- rhombohedral Zr₃N in R3̄c: PBEsol density of states within about 0.2 eV of the Fermi energy 0.815 states/eV per atom, isotropic shear modulus μ (Hill approximation) 69.22 GPa, Young's modulus (Voigt–Reuss–Hill average) 178.6 GPa, C11 231.8 GPa, C12 95.97 GPa, C13 96.82 GPa
- orthorhombic SrCuO₂ in Cmcm, at 2.5 GPa: optB88-vdW density of states within about 0.2 eV of the Fermi energy 0.176 states/eV per atom
- orthorhombic C₃Ge₃Si₂ in Pmm2: HSE06 density of states within about 0.2 eV of the Fermi energy 0.094 states/eV per atom
- ScPtPdZn in I-4m2: SCAN+rVV10 density of states within about 0.2 eV of the Fermi energy 0.302 states/eV per atom, average band velocity magnitude at E_F 6.912 10⁵ m/s
- orthorhombic SrPbAs in Cmcm: PBEsol density of states within about 0.2 eV of the Fermi energy 0.384 states/eV per atom
- cubic La₃AlO in Pm3̄m, +3.38% shear strain between [110] and [001]: LDA+SOC density of states within about 0.2 eV of the Fermi energy 0.662 states/eV per atom
- Ca2N2F in C2/c, -1% biaxial strain in the (001) plane: r2SCAN-L density of states within about 0.2 eV of the Fermi energy 0.290 states/eV per atom
- cubic ordered Mg₀.₅Cd₀.₅Cu in Fm3̄m: MS2 density of states within about 0.2 eV of the Fermi energy 0.266 states/eV per atom, average band velocity magnitude at E_F 12.62 10⁵ m/s
- cubic Ir₂CuAl in Fm3̄m: PBEsol+SOC density of states within about 0.2 eV of the Fermi energy 0.984 states/eV per atom
- Ni5AlAs in P4/mmm: AM05 density of states within about 0.2 eV of the Fermi energy 0.206 states/eV per atom
- tetragonal ordered Hf₀.₅Ti₀.₅Au in P4mm, at 5 GPa: r2SCAN density of states within about 0.2 eV of the Fermi energy 0.474 states/eV per atom, average band velocity magnitude at E_F 4.692 10⁵ m/s
- hexagonal SrLiSi in P6₃/mmc: LDA+SOC (remark: doubtful) density of states within about 0.2 eV of the Fermi energy 1.139 states/eV per atom
- CrB-type tantalum monoboride, -0.75% uniaxial strain along [001]: HSE06 density of states within about 0.2 eV of the Fermi energy 0.188 states/eV per atom, average band velocity magnitude at E_F 7.322 10⁵ m/s, elastic strain energy 0.992 meV atom⁻¹, uniaxial stress (tension positive) -3.881 GPa
- L21 YAu₂In: r2SCAN density of states within about 0.2 eV of the Fermi energy 0.403 states/eV per atom, isotropically averaged Drude plasma energy 6.360 eV, ρ × λ (directional average) 11.79 10⁻¹⁶ Ω m²
- orthorhombic nickel monosilicide (NiSi) in Pmmn, +1.5% shear strain between [010] and [100]: PBEsol density of states within about 0.2 eV of the Fermi energy 0.278 states/eV per atom, average band velocity magnitude at E_F 5.764 10⁵ m/s, elastic strain energy 1.011 meV atom⁻¹, σ_shear 1.927 GPa
- tetragonal TiAu₂ in P4/nmm: HSE06 density of states within about 0.2 eV of the Fermi energy 0.409 states/eV per atom
- Cd2Si in Fm-3m: HSE06 density of states within about 0.2 eV of the Fermi energy 0.163 states/eV per atom, average band velocity magnitude at E_F 9.367 10⁵ m/s, isotropic shear modulus μ (Hill approximation) 24.04 GPa, Young's modulus (Voigt–Reuss–Hill average) 63.54 GPa, C11 88.20 GPa, C12 44.79 GPa
- hexagonal tricobalt nitride, -0.75% biaxial strain in the (11-20) plane: AM05 density of states within about 0.2 eV of the Fermi energy 1.219 states/eV per atom, spin polarisation in the vicinity of the Fermi level -42.02 %, largest local magnetic moment (spin contribution) 0.832 μB
- hexagonal TaMoCo₆ in P6̄m2: r2SCAN density of states within about 0.2 eV of the Fermi energy 0.924 states/eV per atom
- orthorhombic TaPt in Cmcm: HSE06 density of states within about 0.2 eV of the Fermi energy 0.508 states/eV per atom, average band velocity magnitude at E_F 4.300 10⁵ m/s
- rhombohedral Ge₃Sn₆C in R3m, at 6 GPa: LDA density of states within about 0.2 eV of the Fermi energy 0.130 states/eV per atom
- monoclinic TiRhCu in C2/c: BLYP density of states within about 0.2 eV of the Fermi energy 0.541 states/eV per atom
- tetragonal MnSnN₂ in I4̄2d: r2SCAN (remark: not the ground state) density of states within about 0.2 eV of the Fermi energy 0.072 states/eV per atom, spin polarisation in the vicinity of the Fermi level 81.35 %, largest local magnetic moment (spin contribution) 4.169 μB
- TaNbMoNi in F-43m: MS2 density of states within about 0.2 eV of the Fermi energy 1.131 states/eV per atom, average band velocity magnitude at E_F 3.147 10⁵ m/s
- L12 Ni₃Ga: OFR2 density of states within about 0.2 eV of the Fermi energy 0.737 states/eV per atom, average band velocity magnitude at E_F 2.687 10⁵ m/s, spin polarisation in the vicinity of the Fermi level -54.17 %, largest local magnetic moment (spin contribution) 0.299 μB
- VRhZn in P4/nmm, -3% biaxial strain in the (001) plane: optB88-vdW (remark: doubtful: the average over energy may be far from the value at the Fermi level itself, and can even change the other way) density of states within about 0.2 eV of the Fermi energy 0.754 states/eV per atom
- rhombohedral LaScS₂ in R3̄m, on the lattice of LaYS2: PBEsol density of states within about 0.2 eV of the Fermi energy 0.589 states/eV per atom, average band velocity magnitude at E_F 5.316 10⁵ m/s, isotropically averaged Drude plasma energy 5.118 eV, Drude ħω_p (ab-plane component) 4.881 eV, Drude plasma frequency for light polarized along c 5.561 eV, ρ × λ (directional average) 12.68 10⁻¹⁶ Ω m²
- orthorhombic ScWO₄ in Cmmm: PBEsol+SOC density of states within about 0.2 eV of the Fermi energy 0.347 states/eV per atom
- HfTa2S5Se in P3m1: r2SCAN+D3(BJ)+SOC density of states within about 0.2 eV of the Fermi energy 0.457 states/eV per atom
- trigonal Ni₂Ga₂Al in P3̄m1: GAM density of states within about 0.2 eV of the Fermi energy 0.284 states/eV per atom
- tetragonal MgRh₂PdB in P4/mmm: AM05 density of states within about 0.2 eV of the Fermi energy 0.858 states/eV per atom
- tetragonal Ti₃Ag in P4/mmm: HSE06 density of states within about 0.2 eV of the Fermi energy 0.641 states/eV per atom, average band velocity magnitude at E_F 2.732 10⁵ m/s